Simulation summary

## L10 MnAl
DFT (r2SCAN) results
calculated VBM–CBM gap: 0.00 eV

## Al15Ti8O36(AsO4) (Pm)
hybrid DFT (HSE06) results
volumetric mass density: 3.79 g/cm^3